HSE06 predicts that the complex formed by Mg on the Si site and B on the Si site in 4H-SiC (space group P6_3mc) (4H polytype, charge -1, spin 1, on the quasi-cubic site of Si and the quasi-cubic site of Si, about C1 symmetry, nucleus: Si with 4 C at 1.88 to 1.90 Å, 1.88 Å from the atom with the most spin) (remark: the ground state is unsure; the isotropic part lacks core polarization) has an eigenvalue of A(²⁹Si) closest to zero of 16.2 MHz, a ²⁹Si hyperfine parameter A2 (principal values ordered by magnitude) of 17.1 MHz and a ²⁹Si A-tensor eigenvalue of greatest magnitude of 17.6 MHz.
HSE06 predicts that P on Ge's site next to interstitial O in zinc-blende SiGe (space group F-43m) (an ordered alloy, charge 0, spin 1/2, about Cs symmetry, nucleus: Si with 1 P at 2.32 Å and 3 Ge at 2.37 to 2.41 Å, 2.32 Å from the atom with the most spin, mean of 2 alike) (remark: this charge is never the stable one; probably depends on the cell's size; sensitive to the k-mesh; the isotropic part lacks core polarization) has an eigenvalue of A(²⁹Si) closest to zero of -60.8 MHz, a ²⁹Si hyperfine parameter A2 (principal values ordered by magnitude) of -61.1 MHz and a ²⁹Si A-tensor eigenvalue of greatest magnitude of -78.0 MHz.
HSE06 gives the complex formed by Te at a substitutional site and C at a substitutional site in Si (charge +1, spin 1/2, about C3v symmetry, nucleus: Si with 4 Si at 2.36 Å, 9.24 Å from the atom with the most spin, mean of 3 alike) (remark: sensitive to the k-mesh; the isotropic part lacks core polarization) an eigenvalue of A(²⁹Si) closest to zero of -4.20 MHz, a ²⁹Si hyperfine parameter A2 (principal values ordered by magnitude) of -4.39 MHz and a ²⁹Si A-tensor eigenvalue of greatest magnitude of -5.08 MHz.
HSE06 predicts that vanadium (V, which isn't a vacancy) on Si's site in Si2N2O (space group Cmc21) (charge -2, spin 3/2, about C1 symmetry, nucleus: Si with 1 O at 1.64 Å and 3 N at 1.65 to 1.75 Å, 3.06 Å from the atom with the most spin) (remark: the isotropic part lacks core polarization) has an eigenvalue of A(²⁹Si) closest to zero of -7.46 MHz, a ²⁹Si hyperfine parameter A2 (principal values ordered by magnitude) of -7.57 MHz and a ²⁹Si A-tensor eigenvalue of greatest magnitude of -9.10 MHz.
HSE06 gives Al on Si's site next to interstitial H in HfSiO4 (space group I41/amd) (charge +1, spin 1/2, about C1 symmetry, nucleus: Si with 4 O at 1.62 to 1.63 Å, 3.43 Å from the atom with the most spin) (remark: the isotropic part lacks core polarization) an eigenvalue of A(²⁹Si) closest to zero of 1.51 MHz, a ²⁹Si hyperfine parameter A2 (principal values ordered by magnitude) of 2.51 MHz and a ²⁹Si A-tensor eigenvalue of greatest magnitude of 2.65 MHz.